compound; system; functional; remark; result
corundum (aluminium oxide); N_O center, q = +5, N relaxed into a vacancy–N_i-like complex, phonon–electron scattering omitted, n_def = 1 × 10^20 cm^-3, directional avg.; PBEsol (partly with r²SCAN force constants) + T-matrix and Boltzmann transport; "the same calculation in r2SCAN missed its lab check on dopants that give free carriers; the defect's scattering is probably a little low"; "loss of lattice thermal conductivity (LTC) at 300 K 36 %; defect-induced thermal resistivity at 300 K 15 m K/kW"
single H trapped at an O vacancy in amorphous In–Ga–O with an In:Ga cation ratio of 1:5; Fermi level at the conduction-band minimum, relative to ½O2 and ½H2; DFT-r2SCAN; "a learned potential made the glass; not checked against measurements; some of its traps are shallow in r2SCAN, and may ionise in a larger cell"; site-to-site standard deviation of the formation energy in charge state -1 0.38 eV
substitutional N at the O site in a-InGaZnO with In:Ga:Zn = 3:2:1; at an O site originally bonded to Ga at 1.88 Å, Zn at 2.15 Å, In at 2.17 Å, Ga at 2.25 Å; DFT-HSE06; "a learned potential made the glass; not checked against measurements, and a related check on crystals missed; one site in one model"; "reaction energy ΔE for V_O (charge 0) + ½N2 → filled site (charge -1) with E_F at the conduction band minimum (negative if favourable) 0.35 eV; reaction energy ΔE for V_O (charge +2) + ½N2 → filled site (charge -1) with E_F at the conduction band minimum (negative if favourable) -0.08 eV"
Al in place of one Ni atom in the top plane of the ferromagnetic Ni(111) surface; -; RPBE on rescaled rev-vdW-DF2 geometries; the same calculation in rev-vdW-DF2 missed its lab check on pure metals; "Al_Ni defect formation energy (μ_Al from solid Al, μ_Ni from ferromagnetic bulk Ni) -1.57 eV; seg. energy (ref. like site at depth 4.0 Å, negative favors this site) -0.11 eV"
germanium (100)-(2×1) with a single chlorine on each dimer atom; "etch step (*Ge)2GeCl2 + HCl(g) → (*Ge)GeCl3 + *GeH (HCl breaking the Ge-Ge back bond; once the site has reacted with 1 Cl2), 1.28 nm² surface cell"; HSE06-D3(BJ)//r²SCAN+rVV10; "r2SCAN+rVV10 missed its lab check on barriers; a lower path may exist; includes the strain of a crowded layer"; "activation barrier relative to the adsorbed state 1.15 eV; transition state energy with respect to the separated reactants 0.98 eV; reverse activation barrier, E_a,rev 1.49 eV; overall barrier (largest rise from any state to a later one) 1.15 eV"
[MnCl(H2O)5]⁺(aq) = [MnCl(OH)(H2O)4](aq) + H⁺(aq); -; PBE0-D3(BJ)/SMD//B3LYP-D4 with 12 explicit outer waters; "the same calculation in ωB97M-V/SMD missed its lab check; the method's mean absolute error on like measurements is 2.2 log units"; acidity constant pK_a at 25 °C 7.9
Si(111)(2×2) + 15.6 H/nm², adsorbed on the bare adatom–rest-atom surface; reaction H(g) → H(surface), 1.53 nm² surface cell; RPBE//r²SCAN+rVV10; "r2SCAN+rVV10 missed its lab check on metals; a rebuilt layer, which a real surface needn't reach"; integral reaction energy at this coverage, averaged from zero coverage -2.66 eV
aqueous Si-O scission with H3PO4 as the etching species (Si(OSiH3)2(OH)-OH cluster for SiO2); explicit solvation by 3 further H2O, 1 mol dm⁻³ etchant, by an associative mechanism; LC-ωPBE-D3(BJ)/SMD//B3LYP-D4; "this method missed its lab check; the change with temperature is unreliable"; "log10(k_Eyring/s⁻¹) per bond at 80 °C with 1 mol/L etchant 2.0; log10(k_Eyring/s⁻¹) per bond at 160 °C with 1 mol/L etchant 2.0"
CoI2* on Co(0001); -; detailed balance with unit sticking on RPBE//rev-vdW-DF2; the same calculation in rev-vdW-DF2 missed its lab check on binding energies; "common logarithm of the desorption rate coefficient k_des in s⁻¹ at 200 °C -8.7; common logarithm of the desorption rate coefficient k_des in s⁻¹ at 300 °C -4.2; common logarithm of the desorption rate coefficient k_des in s⁻¹ at 400 °C -1.1"
gaseous SiH3(OAc); name: (acetato)silane; ωB97M-V//ωB97X-D3(BJ); -; "O 2p character of the orbital vacated on vertical ionization 86 %; C 2p character of the orbital vacated on vertical ionization 8 %; hole-orbital RMS radius (vertical ionisation) 1.4 Å"
4H-carborundum; (P_Si–F_i) defect complex, 4H polytype, charge 0, on the Si site with 4 C at 1.88 to 1.89 Å, atom: F with 3 Si at 1.86 to 1.88 Å and 6 C at 2.24 to 2.29 Å, part of the defect; PBEsol ΔSCF on r²SCAN geometries; such values missed their lab check, which had only other elements; F 1s XPS chemical shift vs. F on the C site (q = +1) -2.15 eV
β-Si3N4(0001) with 6.0 NH2 and 6.0 NH per nm²; "reaction N-TaCl4* + NH3 → N-TaCl3(NH2)* + HCl (co-reactant's ligand exchange; following N-H* + TaCl5 → N-TaCl4* + HCl; the grafted Ta is bonded to one N of the surface; one surface proton has also moved), 1.50 nm² cell"; rev-vdW-DF2//r²SCAN+rVV10; "r2SCAN+rVV10 missed its lab check on barriers; the saddle may be that of another motion"; "activation barrier relative to the adsorbed state 1.07 eV; E_TS relative to separated reactants 0.26 eV; barrier for the back reaction out of an intermediate 0.42 eV"